Simulation summary

tetragonal WReO6 [P4/mmm], -3.6% biaxial strain in the (001) plane by PBE => lattice parameter a 3.663 Å, unit cell dimension c 7.646 Å, density ρ 7.544 g/cm3, average nearest-neighbor distance 1.844 Å, longest O bond length in the first coordination shell 1.939 Å, perpendicular strain ε⊥ along the (001) normal 0.585 %
tetragonal Fe2PtPd [P4/mmm] by MACE-MPA-0 (machine-learned potential) => bulk modulus B0 180 GPa
monoclinic CoGe by PBEsol => DOS near EF (about ±0.2 eV) 0.554 states/eV per atom
trigonal In2GaN3 [P3m1], -3% biaxial strain in the (0001) plane by GFN1-xTB (tight binding) => cell volume per atom 15 Å³ per atom
tetragonal LiLaTi2O6 [P4/mmm] by r2SCAN (remark: doubtful) => direction-averaged hole mass mh (harmonic mean) 1.230 mₑ
tetragonal InGa3Al2P6 [P-4m2], -1% biaxial strain in the (110) plane by PBEsol => perpendicular strain ε⊥ along the (110) normal 0.973 %
monoclinic TcO2 [P21/c] by MACE-MPA-0 (machine-learned potential) => enthalpy of formation -1.6 eV atom⁻¹; vs experiment: formation enthalpy = -434.3 kJ/mol, or -1.5 eV/atom (298 K)
hexagonal MoPtS4 [P-6m2] by r2SCAN => DOS near EF (about ±0.2 eV) 0.488 states/eV per atom
GeSi11 [P-4m2], +1.2% biaxial strain in the (001) plane by PBE => perpendicular strain ε⊥ along the (001) normal -0.889 %
monoclinic Ru2PtIrSi4 [Pm] by PBE => DOS near EF (about ±0.2 eV) 0.265 states/eV per atom
monoclinic Fe3CoPd8 [P2/m] by EAM (force field) => lowest Γ-point phonon frequency excluding acoustic modes (imaginary reported as negative) 65.03 cm^-1
MnP-type PdSi by PBEsol => lowest Γ-point phonon frequency excluding acoustic modes (imaginary reported as negative) 94.17 cm^-1
tetragonal ordered Ge0.5Si0.5C [P-4m2] by PBE => direction-averaged hole mass mh (harmonic mean) 0.410 mₑ
rhombohedral Mg5S2Se2Te [R3m] by LDA => cell volume per atom 26 Å³ per atom
WReSe4 [P-6m2] by r2SCAN => magnetization M 0.2 μB/atom
monoclinic NiAgCu4 [Cm] by PBE => cell volume per atom 13 Å³ per atom
tetragonal Ge2C [I4/mmm] by LDA => mean Fermi speed 8.811 10⁵ m/s
tetragonal ZrMoO5 [I4mm], at 12 GPa by PBEsol (remark: doubtful) => electron band mass 0.41 mₑ
Sr3AsBi [Pm-3m] by r2SCAN+SOC => bulk modulus B0 30 GPa
CuPt-ordered InSb0.5As0.5, -1.2% biaxial strain in the (0001) plane by PBEsol (remark: doubtful) => DOS near EF (about ±0.2 eV) 0.034 states/eV per atom
zinc-blende AlP by PBEsol (remark: without LO-TO splitting) => maximum zone-center phonon frequency (no LO-TO splitting) 436 cm^-1; vs experiment: zone-centre TO phonon = 439.4 cm⁻¹ (zincblende, single crystal)
orthorhombic InGaAlN3 [Imm2] by HSE06 => theoretical Eg 2.3 eV
trigonal TaSSe [P3m1] by optB88-vdW (remark: without LO-TO splitting) => maximum zone-center phonon frequency (no LO-TO splitting) 344 cm^-1
rhombohedral ordered NiS0.5Te0.5 [R3m] by PBE+D3(BJ) => cell volume per atom 17 Å³ per atom